With B3LYP, we obtain for Mg3Cd2ZnO6 in Amm2 a computed lowest direct band-gap energy E_dir of 3.130 eV.